Calculated properties

compound & space group & system & functional & remark & substitution energy [eV] \\
\hline
GaAlInP3 & P3m1, no. 156 & magnesium substitutional on aluminum (Mg(Al)), 1 in 4 & PBE+D4 & doubtful: it includes the strain energy of another functional's geometry & 0.96 \\
ordered In0.25Ga0.75As & Cm, no. 8 & tin substitutional on arsenic (Sn(As)) (site 1 of 8), 1 in 24 & PBE+D3(BJ) & doubtful: it includes the strain energy of another functional's geometry & 1.42 \\
TiNiSi4 & P4/mmm, no. 123 & cobalt substitutional on nickel (Co(Ni)), 1 in 4 & MACE-MPA-0 (machine-learned potential) & - & -0.51 \\
MnPTe3 & - & silicon substitutional on phosphorus (Si(P)) in a sheet, 1 in 6 & MACE-MPA-0 (machine-learned potential) & - & -0.79 \\
Li7Sn2 & Cmmm, no. 65 & indium substitutional on tin (In(Sn)) (next to 14 Li), 1 in 8 & DFT-r2SCAN & - & 0.85 \\
Ge3SSeTe & Cm & P substituting for Se, 1 in 4 & r2SCAN+rVV10 & doubtful: it includes the strain energy of another functional's geometry & 0.86 \\
aluminum(III) oxide (Al2O3) & R3m, no. 160 & zinc substitutional on aluminum (Zn(Al)) (5-fold site), 1 in 14 & DFT-PBE & - & 5.99 \\
ordered LiMg0.75Cd0.25 & R-3m, no. 166 & indium substitutional on magnesium (In(Mg)) (8-fold site), 1 in 12 & MACE-MPA-0 (machine-learned potential) & - & -0.71 \\
Nb6BiSb & Pm-3, no. 200 & gallium substitutional on antimony (Ga(Sb)), 1 in 4 & MACE-MPA-0 (machine-learned potential) & - & 0.32 \\
ordered PtGe0.5Si0.5 & Pm, no. 6 & palladium substitutional on platinum (Pd(Pt)) (site 2 of 8), 1 in 16 & PET-OMat-S (machine-learned potential) & - & 0.07 \\
LiCa2Tl & Fm-3m & Ge substituting for Tl, 1 in 8 & DFT-r2SCAN & doubtful: it includes the strain energy of another functional's geometry & -0.41 \\
KCd13 & Fm-3c, no. 226 & magnesium substitutional on cadmium (Mg(Cd)) (12-fold site), 1 in 26 & RPBE & doubtful: it includes the strain energy of another functional's geometry & -0.35 \\